Simulation summary

the reaction Co(iPr-amd)2* → Co(iPr-amd)* + iPr-amd* on Co/Si-terminated CoSi(100), iPr-amd: N,N'-diisopropylacetamidinate / harmonic transition-state theory on RPBE//rev-vdW-DF2 (remark: may be bound too weakly, as this method favours another spin; the barrier may be far too high, as the path may not begin at the reactant's lowest pose; only an estimate, as no saddle converged) / log10 k_b (s⁻¹ per site, unit coverages) at 300 °C: -11.8 / log10 of the probability of reaction per surface impingement from the gas at 300 °C: -19.2
LaSi2 (space group I41/amd), off-center Cl on Si's site / PBEsol + defect scattering theory (remark: not checked against measurements) / Δρ_0,avg/c in the dilute limit: 26.0 μΩ cm per at.%
Si(111) whose top-layer Si atoms each carry one H, etch step (*Si)SiBr3 + Br(g) → *Si• + SiBr4(g) (Br• breaking the last Si-Si back bond), A = 1.15 nm² per surface cell / HSE06-D3(BJ)//r²SCAN+rVV10 (remark: not checked against measurements; its electronic state is in doubt) / desorption energy (E_des) of the gas-phase product: 0.61 eV
InP (space group F-43m), B_In at the (110) APB, with an in-plane translation away from the ideal structure, q = 0 / DFT-r2SCAN / Bader charge of B at the site nearest the fault plane: 0.25 e / nearest-neighbour distance of B at the site closest to the fault plane: 2.05 Å / QTAIM charge of B at a site remote from the fault: 0.53 e / d_NN(B) far from the fault: 2.081 Å / ΔV_rel at a site remote from the fault plane: -36.4 Å^3
V_N near the Si3N4/Al0.25Ga0.75N interface on the polar faces of Al0.25Ga0.75N, interface 2 between Al0.25Ga0.75N (N face, (000-1)) and amorphous Si3N4, 1.8 Å into the Si3N4, 3 Si nearest neighbours / DFT-r2SCAN (remark: one site in one model; the carrier is trapped on other atoms nearby; the same calculation in HSE06 missed its lab check) / effective correlation energy U (negative for negative-U behavior), charge state +1: 1.30 eV / effective correlation energy U (negative for negative-U behavior), charge state 0: -1.31 eV
bond scission of adsorbed CH3CH(CH3)CH2CH(CH3)CH3 that gives CH3CH(CH3)CH2C(CH3)CH3* and H* on ruthenium (0001) / RPBE//rev-vdW-DF2 (remark: not checked against measurements) / energy change of the surface reaction, each species adsorbed on its own: 0.68 eV
gaseous ZrCl(OMe), name: chloro(methoxo)zirconium / PBE0-D3(BJ)//ωB97X-D3(BJ) (remark: not checked against measurements; a ground state's spin is unsure) / adiabatic ionisation energy: 6.44 eV / EA_vert: 0.76 eV / EA (adiabatic): 0.88 eV
nitrogen-on-oxygen substitutional defect in amorphous indium-gallium-zinc oxide (In:Ga:Zn molar ratio of 2:1:3), at an O site originally bonded to Ga at 1.86 Å, Zn at 1.95 Å, Ga at 1.95 Å / DD-PBE0 (remark: a learned potential made the glass; not checked against measurements, and a related check on crystals missed; a single hole may be bound too weakly; one site in one model) / donor level (+1/0) below E_c: 0.74 eV / acceptor level (0/-1) below E_c: 1.35 eV / donor level (+1/0) above E_v: 2.25 eV / acceptor level (0/-1) above E_v: 1.64 eV